With PBE, we obtain for InNaO in P4/mmm a cell parameter a of 3.423 Å, a cell length c of 4.498 Å, a volumetric mass density of 4.846 g/cm³ and a mean nearest-neighbour distance of 2.306 Å. Calculations on Cu4Ni2Pt in R3m, No. 160 (-1% uniaxial strain parallel to [0001]) with PBE yield a cell parameter a of 2.622 Å, a cell length c of 43.42 Å, a volumetric mass density of 10.92 g/cm³, a mean nearest-neighbour distance of 2.522 Å, a minimum first-shell coordination distance d_min of Cu of 2.496 Å and a maximum first-shell bond length around copper of 2.702 Å. With r²SCAN, we obtain for Zr2TiHfO8 in I-42m, No. 121 (+0.75% uniaxial strain parallel to [001]) a cell parameter a of 5.025 Å, a cell length c of 10.48 Å, a volumetric mass density of 6.734 g/cm³, a mean nearest-neighbour distance of 1.981 Å, a minimum first-shell coordination distance d_min of Ti of 1.856 Å and a maximum first-shell bond length around titanium of 1.856 Å. With PBEsol, we obtain for NbHfSr2O6 in P4/mmm, No. 123 (pressure: 5 GPa) a cell parameter a of 4.021 Å, a cell length c of 8.066 Å, a volumetric mass density of 6.908 g/cm³, a mean nearest-neighbour distance of 2.172 Å and a mean distance d_avg of the 6 nearest atoms from the Nb site of 2.005 Å.